DFT results

InGaZnO4 with an amorphous structure, O atom (bonded to 1 In and 2 Ga; 3.57 Å from the defect) at an O vacancy (charge +2; the missing O was bonded to 1 In, 1 Ga and 1 Zn; nearest metals Ga at 2.3 Å, In at 2.5 Å, Zn at 2.7 Å, Ga at 2.7 Å and Ga at 3.2 Å) | DFT (r2SCAN) (remark: such values missed their lab check; a learned potential made the glass) | quadrupole coupling C_Q of ¹⁷O 3.88 MHz | field-gradient asymmetry η 0.35